DFT results

thallium(I) hexafluoroarsenate in R-3, #148, (11-20) in-plane biaxial strain of -1.5% | DFT (PBEsol) | calculated E_g 4.65 eV
monoclinic WO3 in P21/c | HSE06 hybrid DFT | calculated E_g 2.67 eV [lab value: band gap 2.6 eV (bulk)]
Ba2CuO2F in R-3m | GW (G0W0@r²SCAN) | calculated E_g 3.66 eV
AlZn3 in R-3m, #166, (0001) in-plane biaxial strain of +1.5% | HSE06 hybrid DFT | calculated E_g 0.00 eV
RbNaAsH in P3m1, #156 | LDA+SOC | calculated E_g 0.45 eV
Cd3Sn3Se2Te4 in C2/m, #12 | HSE06 hybrid DFT | calculated E_g 0.00 eV
TiNbRu2 in Cmcm, #63 | HISS | calculated E_g 0.00 eV
α-titanium, [11-20]–[1-100] shear strain: +4.5% | r2SCAN meta-GGA | calculated E_g 0.00 eV [lab value: unstrained Ti (P63/mmc): band gap 0 eV (a metal, no gap)]